Simulation summary

1. amorphous InGaZnO4, O atom (bonded to 2 In and 1 Zn; 3.31 Å from the defect) at an O vacancy (charge 0; the missing O was bonded to 2 Ga and 2 Zn; nearest metals Ga at 1.4 Å, Zn at 1.6 Å, Zn at 2.3 Å, Ga at 2.4 Å and Zn at 3.5 Å): LAK on r2SCAN geometries (remark: such values missed their lab check; a learned potential made the glass) ¹⁷O quadrupolar coupling constant C_Q 3.93 MHz